With HSE06, we obtain for the (10-10) facet of hexagonal Ti6ZnTe2 in P-62m (6.1 Å thick film) (remark: doubtful: it includes the strain energy of another functional's geometry) a surface energy of 1.4 J/m2.